DFT results

We ran r2SCAN with HSE06 band edges on Cu on Al's site in InAl3P4 in P-43m (an ordered alloy, in the growth that favours it most, with chemical potentials relative to the elements of -0.08 eV for Cu and -1.28 eV for Al) (remark: the defect may not keep this charge in a larger cell; not checked against measurements) and found that its defect formation energy at the valence band maximum (q = +3) is 2.75 eV and its defect formation energy at the valence band maximum (q = +2) is 2.38 eV.

We ran r2SCAN+rVV10 with HSE06 band edges on the Ir_{Cd} defect in wurtzite cadmium selenide in P6₃mc, hexagonal (under the most favourable growth conditions for the dopant, Δμ_Ir = 0 eV and Δμ_Cd = -0.83 eV relative to the elemental phases) (remark: not checked against measurements) and found that its defect formation energy at the valence band maximum (q = +2) is 1.71 eV, its defect formation energy at the valence band maximum (q = +1) is 2.00 eV, its defect formation energy at the valence band maximum (q = 0) is 2.77 eV, its defect formation energy at the valence band maximum (q = -1) is 4.71 eV and its defect formation energy at mid-gap is 2.77 eV.

When the Ag_{Bi} defect in Aurivillius-phase strontium bismuth tantalate in Cmc2₁, orthorhombic (under the most favourable growth conditions for the dopant, Δμ_Ag = 0 eV and Δμ_Bi = -1.73 eV relative to the elemental phases) is calculated with r2SCAN with HSE06 band edges (remark: not checked against measurements), the defect formation energy at the valence band maximum (q = +4) is -0.24 eV, the defect formation energy at the valence band maximum (q = +3) is -0.35 eV, the defect formation energy at the valence band maximum (q = +2) is 0.49 eV, the defect formation energy at the valence band maximum (q = +1) is 2.17 eV, the defect formation energy at the valence band maximum (q = 0) is 2.25 eV and the defect formation energy at the valence band maximum (q = -1) is 3.99 eV.

When the I_{S} defect in 1T-hafnium disulfide in P3̄m1, trigonal (under the most favourable growth conditions for the dopant, Δμ_I = -1.06 eV and Δμ_S = -1.85 eV relative to the elemental phases) is calculated with r2SCAN+rVV10 with HSE06 band edges (remark: not converged with the cell's size; not checked against measurements), the defect formation energy at the valence band maximum (q = +1) is -1.05 eV and the defect formation energy at mid-gap is -0.12 eV.

When the Pᵢ defect in bixbyite dysprosia (with Δμ_P = 0 eV relative to the elemental phase) is calculated with r2SCAN with HSE06 band edges (remark: a lower state may be missing; the guest's 4f shell is frozen; not checked against measurements), the defect formation energy at the valence band maximum (q = +1) is 0.49 eV.

When the Cu_{Mo} defect in hexagonal molybdenum ditelluride (under the most favourable growth conditions for the dopant, Δμ_Cu = -0.14 eV and Δμ_Mo = -0.92 eV relative to the elemental phases) is calculated with r2SCAN+rVV10 with HSE06 band edges (remark: not checked against measurements), the defect formation energy at the valence band maximum (q = +1) is 2.21 eV, the defect formation energy at the valence band maximum (q = 0) is 2.58 eV, the defect formation energy at the valence band maximum (q = -1) is 3.32 eV, the defect formation energy at the valence band maximum (q = -2) is 4.17 eV and the defect formation energy at mid-gap is 2.58 eV.

When the C_{O} defect in cubic STO (under the most favourable growth conditions for the dopant, Δμ_C = 0 eV and Δμ_O = -4.55 eV relative to the elemental phases) is calculated with r2SCAN with HSE06 band edges (remark: not checked against measurements), the defect formation energy at the valence band maximum (q = +2) is -1.64 eV and the defect formation energy at the valence band maximum (q = +1) is 0.83 eV.